With DFT-r2SCAN, we obtain for the $\mathrm{N_{O}}$–$\mathrm{Sn_{In}}$ pair in indium gallium zinc oxide (InGaZnO$_4$) (space group P2/m, no. 10) (Ga and Zn ordered in rows, charge 0, on the O site with 1 Ga at 1.94 Å and 3 In at 2.21 to 2.23 Å and the In site with 6 O at 2.17 to 2.23 Å, atom: Sn with 1 N at 2.09 Å and 5 O at 2.11 to 2.17 Å, part of the defect) a Bader charge of Sn (ground state) of 2.41 e.

With HSE06 (partly with r2SCAN force constants) + T-matrix and Boltzmann transport, we obtain for $\mathrm{As_{O}}$ in wurtzite BeO (charge -1, no free-carrier scattering, 1e20 defects/cm³) (remark: the same calculation in r2SCAN missed its lab check on dopants that give free carriers; the change in the bonds probably reaches beyond the atoms calculated) a mean phonon-defect scattering rate from the mass change alone (3 THz) of 3.1 ns⁻¹, a mean phonon-defect scattering rate from the mass change alone (4 THz) of 15 ns⁻¹, a mean phonon-defect scattering rate from the mass change alone (6 THz) of 270 ns⁻¹, a mean phonon-defect scattering rate from the mass change alone (8 THz) of 160 ns⁻¹, a mean phonon-defect scattering rate from the mass change alone (12 THz) of 54 ns⁻¹ and a mean phonon-defect scattering rate from the mass change alone (16 THz) of 75 ns⁻¹.

Calculations on a surface O atom (bonded to 2 Si; 2.7 Å below the surface's top heavy atom; one of 14 alike) of non-crystalline SiO$_2$ carrying 4.1 fluorine atoms per nm² of surface with r2SCAN+rVV10 (remark: one small patch, and a learned potential made the glass; the surface is metastable, as it has a lower form) yield a bond length O-Si of 1.62 Å.

With r2SCAN-D4//ωB97X-D3(BJ), we obtain for the gas-phase dissociative electron attachment e⁻ + MoMeF5 → MoF5⁻ + CH3 (remark: not checked against measurements) a thermochemical threshold energy at 0 K of -1.66 eV.

With B3LYP-D4/C-PCM, we obtain for the third transition state in the aqueous cleavage of the Ge-Ge bond of Ge(GeH3)(SiH3)(OH)-GeH3 (a cluster model of SiGe) by OH⁻ (3 further explicit waters, etchant at 1 mol/L, associative path; at this point: H transfer) a Ge-Ge distance (bond to the leaving group) of 4.141 Å and a magnitude of the imaginary frequency of 1338 cm-1.

Calculations on the Sb–Tl pair (neutral atoms, isolated) (lowest electronic state found, classical scattering by the repulsive part of the potential, by centre-of-mass energy) with scalar-relativistic CCSD(T) (remark: not checked against measurements) yield a momentum-transfer cross section (at 100 eV) of 5.88 Å² and a momentum-transfer cross section (at 300 eV) of 3.93 Å².

Calculations on a 4-layer stack of InSe in AbbA BccB CbbC BaaB stacking (sites lettered from the bottom, anions in capitals) with DFT (LDA) (remark: not checked against measurements) yield a theoretical band gap of 0.70 eV.

Calculations on HfCl$_4$-adsorbed hydroxylated bixbyite In$_2$O$_3$ (111) surface, 3.4 bridging OH groups/nm² (coverage 0.56 per nm², intact) with RPBE-D3//r2SCAN+rVV10 (remark: not checked against measurements; at best metastable, as a reacted form is lower in r2SCAN+rVV10; a bond of the surface opens) yield an adsorption energy (negative if bound) of -2.12 eV.

Calculations on the H⁻ + CBr$_2$⁺ ion-pair channel of gas-phase CHBr$_2$ under electron impact with ωB97M-V//ωB97X-D3(BJ) (remark: not checked against measurements) yield a thermochemical threshold energy at 0 K of 11.77 eV.

With detailed balance with unit sticking on optB88-vdW//rev-vdW-DF2, we obtain for AlH(CH$_3$)Cl* on Al/Ni-terminated NiAl(110) (remark: the same calculation in rev-vdW-DF2 missed its lab check on binding energies) a log10 of the desorption rate constant in s⁻¹ (200 °C) of -1.9, a log10 of the desorption rate constant in s⁻¹ (300 °C) of 1.4 and a log10 of the desorption rate constant in s⁻¹ (400 °C) of 3.7.

Calculations on one excess Cu atom in methyl-terminated silicate glass (SiCOH) having 2 methyl groups per 3 Si atoms (mean over cells' lowest sites) with PBEsol on r2SCAN geometries (remark: not checked against measurements; the glass is a bond-switching model; inside a band) yield a transition level above valence band (+2/+1) of -0.40 eV.

Calculations on the gas-phase reaction Hf(CH3O)3Cp + SiH3OH → Hf(OSiH3)(CH3O)3 + CpH (second reactant: a molecular model of a lone silanol, in its smallest model; surface modeled: silica) with transition-state theory with Eckart tunneling on PW6B95-D3(BJ)//ωB97X-D3(BJ) (remark: not checked against measurements) yield a log10 of the rate constant in cm³ molecule⁻¹ s⁻¹ (100 °C, high-pressure limit) of -22.2, a log10 of the rate constant in cm³ molecule⁻¹ s⁻¹ (200 °C, high-pressure limit) of -20.8, a log10 of the rate constant in cm³ molecule⁻¹ s⁻¹ (300 °C, high-pressure limit) of -19.9 and a log10 of the rate constant in cm³ molecule⁻¹ s⁻¹ (400 °C, high-pressure limit) of -19.2.

Calculations on the Σ11 (441)/(-2-25)[1-10] asymmetric tilt grain boundary in fcc Au with LAK + Landauer transport (remark: the same calculation in r2SCAN missed its lab check; a lower structure may exist; may depend on the cell's size) yield a specific resistance of 0.184 fΩ m², a mean electron reflection probability (incident from the (441) grain) of 15.2 %, a mean electron reflection probability (incident from the (-2-25) grain) of 12.8 % and a Landauer conductance per area of 0.7613 ×10¹⁵ S/m².

With ωB97X-D3(BJ), we obtain for gaseous Al(allyl)Me2⁻ (doublet, anion of: (allyl)dimethylaluminium) (remark: the ion is at best metastable) a zero-point energy of 3.723 eV.

With PBEsol ΔSCF on r2SCAN+rVV10 geometries, we obtain for a Cl atom (in BCl; bonded to B) of reacted BCl3 (split into BCl (on O) and 2 × Cl (on Zn)) on hydroxylated wurtzite ZnO(0001), with 5.6 bridging OH per nm² (coverage 0.92 per nm²) (remark: not checked against measurements; the slab has an unscreened polarization field; other products may be lower) a core-level Cl 2p3/2 binding-energy shift (relative to Cl bonded to B in gaseous BCl3) of -3.79 eV.

With HSE06-D3(BJ)//r2SCAN+rVV10, we obtain for the reaction Cl* + H* → HCl(g) (recombinative desorption) at neighbouring atoms of two dimers in one row (Si-Cl and Si-H) on otherwise H-covered Si(001)-2×1, with one C atom as the first atom's partner in its dimer (2.36 nm² cell) (remark: not checked against measurements; a state with two lone dangling bonds may have a lower, spin-polarized form) a reaction energy (to the separated products) of 3.32 eV, a reaction energy (to the adsorbed products, before desorption) of 3.11 eV and a desorption energy of the gaseous product of 0.21 eV.

Calculations on [Zn(CHO$_2$)(H$_2$O)$_5$]⁺ in aqueous solution (octahedral, singlet, ligand bound by 1 carboxyl O; ligand, in any protonation state: formate) with B3LYP-D4/C-PCM with no outer waters yield a O-H bond length of the most positive H of 0.971 Å, a zero-point energy of 381.3 kJ/mol and a coordination number of Zn of 6.

Calculations on the $\mathrm{C_{Si}}$–$\mathrm{Mg_{Si}}$ pair in beta-Si$_3$N$_4$ (space group P6$_3$/m, no. 176) (charge -1, C1 symmetry, local vibrational mode: the highest of 3 found about its light atoms, mainly a stretch of N-C) with PBEsol at r2SCAN's lattice (remark: further local modes may be missing) yield a harmonic wavenumber of 1445 cm-1.

Calculations on a C atom (in C7H18NSi, which has no bond to the surface; bonded to 3 H and Si; C-Si 1.87 Å) of reacted trimethyl(pyrrolidino)silane (turned into C7H18NSi (with H from the slab, with no bond to the surface)) on TiN(111), with a full layer of O in the places of the next N, and H on one O in three (coverage 1.08 per nm²) with r2SCAN on r2SCAN+rVV10 geometries (remark: an idealized termination; other products may be lower; a charge-transfer final state, so the main line may lie higher) yield a Bader charge of C (with the core hole, counting its charge) of -1.53 e and an adsorbate's gain of Bader electrons with the core hole (which overstates the charge transfer) of 0.84.

Calculations on O-vacancy defect in an a-In-Ga-O film composition of In:Ga = 1:5 (atomic) (180-atom sample no. 8, Fermi level at the conduction band minimum, against ½O2) with DFT-r2SCAN (remark: a learned potential made the glass; not checked against measurements) yield a lowest formation energy plus long-range migration barrier (charge +2) of 3.91 eV.

Calculations on $\mathrm{Ge_{Mo}}$ in Mo with DFT-PBEsol (remark: this method missed its lab check) yield an isotropic principal value of the elastic dipole (positive if it expands the crystal) of -2.7 eV.

With r2SCAN+rVV10, we obtain for an inhibitor layer of iodoethane (bound by EtI → C2H5* + I*) on clean Cu(111) surface (1.48 nm² cell) (remark: this method missed its lab check on layers' densities and losses) a reaction energy per added molecule (from 0 to 0.7 per nm²) of -1.86 eV, a reaction energy per added molecule (from 0.7 to 1.3 per nm²) of -1.90 eV, a reaction energy per added molecule (from 1.3 to 2 per nm²) of -1.93 eV, a reaction energy per added molecule (from 2 to 2.7 per nm²) of -1.98 eV and a reaction energy per added molecule (from 2.7 to 3.4 per nm²) of -0.49 eV.

With scalar-relativistic r2SCAN, we obtain for the Ba–Ba pair (neutral atoms, isolated) (lowest electronic state found, spin-unrestricted) an expectation value of S² (1.4 Å apart) of 12.01, an expectation value of S² (1.5 Å apart) of 12.01, an expectation value of S² (1.6 Å apart) of 1.00, an expectation value of S² (1.8 Å apart) of 2.31, an expectation value of S² (2 Å apart) of 2.01 and an expectation value of S² (2.2 Å apart) of 2.01.

Calculations on chd adsorbed on Si-terminated Mo5Si3(110) (chd: 1,3-cyclohexadiene) with rev-vdW-DF2 (remark: this method missed its lab check) yield an adsorption energy (negative if bound) of -1.84 eV and a formation energy (against CH4(g) and H2(g)) of 4.71 eV.

Calculations on a slab model of the monoclinic ZrO$_2$ (100) surface (P21/c, free-standing, 6 cation layers) (with 2 NH3 taken up on each face per 28 Å² cell) with HSE06 on r2SCAN+rVV10 geometries (remark: not checked against measurements; the lowest empty level may be a vacuum state; sensitive to the arrangement of H; the k-mesh can miss a band edge) yield an electron affinity (mean of both faces) of 0.58 eV and a theoretical band gap (counting any surface states) of 4.62 eV.

Calculations on a Si atom (bonded to 4 O at 1.61 to 1.64 Å; 5.6 Å from the defect's centre; 5.3 Å into the amorphous SiO2 from the interface) at interstitial H (charge -1; 3.0 Å into the amorphous SiO2 from the interface) in a stack of a-HfO$_2$/a-SiO$_2$ stack with r2SCAN ΔSCF on HSE06 geometries (remark: atoms' shifts narrowly missed their lab check; one small model of the interface; includes a wider rearrangement of the stack; the frozen core made Si's shifts 12% too large in test molecules) yield a core-level Si 2p binding-energy shift (relative to the same atom without the defect) of -0.02 eV.

Calculations on the reaction SiH4(g) → SiH3* + H* (dissociative adsorption) at two top atoms that surface each other across a trough (bare Si and bare Si) on H-covered Si(110) surface, apart from the reacting sites (1.25 nm² cell) with rev-vdW-DF2//r2SCAN+rVV10 (remark: r2SCAN+rVV10 missed its lab check on barriers; a barrierless path may exist) yield an activation barrier (from the adsorbed state) of 0.05 eV, a transition-state energy (relative to the separated reactants) of -0.13 eV, a reverse barrier of 2.21 eV and an overall barrier (largest rise from any state to a later one) of 0.05 eV.

With HISS, we obtain for O vacancy with added S near the amorphous Al$_2$O$_3$/amorphous In$_3$GaZn$_2$O$_8$ interface (0.4 Å into the amorphous In3GaZn2O8 from interface 1) (remark: one site in one model; not checked against measurements) a binding energy (positive if bound) relative to a free S atom (charge +1 before and after) of 3.25 eV and a binding energy (positive if bound) relative to a free S atom (charge 0 before and after) of 4.26 eV.

With ωB97X-D3(BJ), we obtain for the transition state of the gas-phase ligand exchange Ni(acac)2 + BH3 → NiH(acac) + BH2OC(CH3)(CHC(CH3)(O)) (triplet path, step 2 of 2; acac: acetylacetonate) a B-O distance (bond that the reaction forms) of 1.46 Å and a B-O Mayer bond order (bond that the reaction forms) of 1.04.

Calculations on the Cl⁻ + CrOCl⁺ ion-pair channel of gas-phase CrOCl$_2$ under electron impact with CCSD(T)//ωB97X-D3(BJ) (remark: not checked against measurements; some of this molecule's thresholds have a large triples correction; a ground state's spin is unsure; spin-contaminated) yield a thermochemical threshold energy at 0 K of 9.37 eV.

Calculations on Pt at the (10$\bar{1}$2)[1$\bar{2}$10] symmetric tilt grain boundary of hcp Ru (one solute atom per 0.69 nm²) with DFT-r2SCAN (remark: only its sign was checked against measurements) yield a Rice-Wang change in the work of separation per solute atom (negative if embrittling) (solute left where the cleavage finds it) of -0.25 eV and a change in the work of separation per area (solute left where the cleavage finds it) of -0.06 J/m².

Calculations on the gas-phase reaction BiMe2(NH2) → BiMe2 + NH2 with a collision-limit estimate on r2SCAN-D4//PBE0-D3(BJ) (remark: not checked against measurements) yield a log10 of an upper bound on the high-pressure rate constant in s⁻¹ (200 °C) of -6.7, a log10 of an upper bound on the high-pressure rate constant in s⁻¹ (300 °C) of -2.5 and a log10 of an upper bound on the high-pressure rate constant in s⁻¹ (400 °C) of 0.4.